Computed values

Task: estimate the r2SCAN ΔSCF on r2SCAN+rVV10 geometries result for a surface Cu atom (bonded to 9 Cu, and to Cl of the adsorbate; 0.1 Å above the adsorbate-free surface's top heavy atom; one of 2 alike) beside intact adsorbed MoO2Cl2 on pristine Cu(111) (adsorbate coverage of 1.14 per nm²) (remark: its lab check passed, but had no case like this; partly dissociated, with a bond stretched by over 18%; at best metastable, as a reacted form is lower).
Answer: binding energy of the Cu 2p3/2 photoemission line (zero at the Fermi level, calibrated using one measured line) 932.55 eV, XPS chemical shift of Cu 2p3/2 from the substrate component -0.25 eV, Cu 2p3/2 initial-state shift vs. the substrate line -0.38 eV and core-hole screening contribution to the Cu 2p3/2 BE shift relative to the substrate signal 0.13 eV